Calculated properties

* Zn₄Ag₃MgSr₂ (space group P-4m2): r2SCAN L* (CIELAB colour) 91, CIELAB a* -1, CIE b* 6, colour coordinate C* (CIELAB) 6
* YAuOTe (space group Cmme): r2SCAN shear modulus of elasticity 38.5 GPa, Young's modulus 100 GPa, Poisson's coefficient ν 0.30, ρ_calc 8.51 g/cm3, bulk modulus 82.5 GPa, Ranganathan–Ostoja-Starzewski anisotropy index 0.63
* Ag₂Mg₁₅La₂ (space group R-3m): r2SCAN imaginary dielectric function ε2 (interband only) at 3 eV 12, imaginary dielectric function ε2 (interband only) at 5 eV 2.2
* Cs3CuCl4 (space group Pmn21): r2SCAN+rVV10 average Bader volume of Cs 38.7 Å^3, average Bader volume of Cu 15.7 Å^3, average Bader volume of Cl 36.1 Å^3
* Ni₂SrGeN (space group Cmcm): r2SCAN ρλ along the worst axis 26.7 ×10⁻¹⁶ Ω m², charge-current spin polarization Pj 51 %
* HfPb₂S₄ (space group Pbam): r2SCAN+rVV10 enthalpy of formation -1.14 eV per atom
* Yb₃GeO (space group Pnma): r2SCAN 5d orbital population per Yb atom (occupied states) 1.4, ytterbium 5d band centre (filled states only, Fermi level at zero) -3.59 eV, 4f orbital population per Yb atom (occupied states) 13.8, ytterbium 4f band centre (filled states only, Fermi level at zero) -0.32 eV, 4s orbital population per Ge atom (occupied states) 1.1, germanium 4s band centre (filled states only, Fermi level at zero) -8.60 eV
* C16H16Se2 (space group P21/c): r2SCAN+rVV10 shifted to the HSE06 gap direct absorption onset at α = 1 μm⁻¹ 4.23 eV, computed absorption edge offset above Eg 0.02 eV, direct absorption onset at α = 10 μm⁻¹ 4.49 eV, linear absorption coefficient (direct transitions, 589 nm) 0.00 per μm, ideal solar cell efficiency for a 0.5 μm thick absorber with direct absorption only 0.0 %
* Ca2AgP (space group P21/m): r2SCAN shifted to the HSE06 gap RI (long-wavelength limit) 3.83, high-frequency dielectric constant ε∞ 14.7, refractive index n (λ = 589 nm) 3.42, optical anisotropy Δn in the long-wavelength limit 0.458, birefringence at 589 nm 1.746, direct absorption onset at α = 1 μm⁻¹ 0.82 eV
* NaHfO₅As (space group C2/c): r2SCAN principal EFG component Vzz at the Na site -1.62 ×10²¹ V/m², EFG asymmetry parameter η at the Na site 0.76, magnitude of e²qQ/h at the Na site 4.08 MHz, Na NQR frequency ν_NQR (highest line) 2.22 MHz, principal EFG component Vzz at the Hf site -49.5 ×10²¹ V/m², EFG asymmetry parameter η at the Hf site 0.18
* BiSc₆P₂Te₃ (space group C2/m): r2SCAN enthalpy of formation -1.40 eV per atom
* Sc5Al (space group Cmmm): r2SCAN 3d-projected local density of states at the Fermi level per eV per scandium atom 0.56, 3p-projected local density of states at the Fermi level per eV per aluminum atom 0.15
* BiAl₂Ca₈ (space group Immm): r2SCAN 3p orbital population per Al atom (occupied states) 3.7, aluminum 3p band centre (filled states only, Fermi level at zero) -1.38 eV, 6s orbital population per Bi atom (occupied states) 1.9, bismuth 6s band centre (filled states only, Fermi level at zero) -11.37 eV, 6p orbital population per Bi atom (occupied states) 4.8, bismuth 6p band centre (filled states only, Fermi level at zero) -2.98 eV
* BiLa₂Tl₃Se₆ (space group C2/m): r2SCAN+rVV10 shifted to the HSE06 gap index of refraction along b at a wavelength of 589 nm 3.52, index of refraction at 42° to the a-axis for a wavelength of 589 nm 3.54, refractive index at 589 nm at 24° to the c axis 3.64
* VZr₂Se₄ (space group C2/m): r2SCAN (remark: metallic, and in good metals electrons carry most of the heat) K/μ 1.54, longitudinal speed of sound 4.68 km s⁻¹, transverse elastic wave velocity vt 2.76 km s⁻¹, Debye velocity 3.06 km s⁻¹, Debye temperature (ΘD) 326 K, minimum lattice thermal conductivity κ_min 0.73 W/mK
* Pt₂MgP (space group Pnma): r2SCAN imaginary dielectric function ε2 (interband only) at 0.5 eV 43, imaginary dielectric function ε2 (interband only) at 0.75 eV 25, imaginary dielectric function ε2 (interband only) at 1 eV 26, imaginary dielectric function ε2 (interband only) at 1.25 eV 23, imaginary dielectric function ε2 (interband only) at 1.5 eV 18, imaginary dielectric function ε2 (interband only) at 2 eV 11
* CaMgSb2 (space group Pnma): r2SCAN+rVV10 percentage of solar radiation absorbed by an opaque slab 56 %, visible transmittance T_vis at a film thickness of 10 nm 44 %, width of the hyperbolic frequency range 0.00 eV, mean ε2 over 800–2500 nm (interband only, no Drude term) 19
* KLaO2 (space group R-3m): r2SCAN bulk modulus 67.7 GPa
* CuIrK₂H₆ (space group P-3m1): r2SCAN 3p orbital population per K atom (occupied states) 6.0, occupied K 3p band centre relative to the VBM -13.99 eV, 5d orbital population per Ir atom (occupied states) 8.1, occupied Ir 5d band centre relative to the VBM -2.81 eV, 3d orbital population per Cu atom (occupied states) 9.8, occupied Cu 3d band centre relative to the VBM -1.15 eV
* Zn₅Cu₃ (space group P4/mmm): r2SCAN nearest-neighbour Cu–Zn distance 2.53 angstrom
* Zn₂HgMgSe₄ (space group I-42m): r2SCAN+rVV10 average Bader volume of Mg 6.7 Å^3, average Bader volume of Hg 26.4 Å^3, average Bader volume of Zn 14.8 Å^3, average Bader volume of Se 33.9 Å^3
* Gd2Si2O7 (space group P21/c): r2SCAN Weiss constant θ -2.8 K
* Ir₃FeY₂ (space group R-3m): r2SCAN volume scaling exponent of the magnetic moment 0.82, bulk modulus 178 GPa
* Ni₂ZnRb₃F₉ (space group P-3m1): r2SCAN+U 4p orbital population per Rb atom (occupied states) 6.0, occupied Rb 4p band centre relative to the VBM -7.18 eV, 3d orbital population per Zn atom (occupied states) 10, occupied Zn 3d band centre relative to the VBM -3.05 eV, 3d orbital population per Ni atom (occupied states) 8.1, occupied Ni 3d band centre relative to the VBM -1.44 eV